DFT results

When Al(acac) adsorbed on Al-terminated θ-CuAl2(001) precovered with 10.9 O per nm² (1.46 nm² cell, acac: acetylacetonate) is calculated with rev-vdW-DF2 (remark: the surface itself rearranges; the layer rearranges into a lower form than its reference; may include a further rebuilding of the surface), the adsorbate net charge from Bader charge analysis is 1.49 e, the adsorption-induced work function change is -1.22 eV and the harmonic ν_max of the adsorbate is 3119 cm^-1.
When COOH adsorbed on Rh(111) precovered with 6.0 Cl per nm² (1.01 nm² cell) is calculated with rev-vdW-DF2, the adsorbate net charge from Bader charge analysis is -0.20 e, the adsorption-induced work function change is 0.33 eV and the harmonic ν_max of the adsorbate is 2921 cm^-1.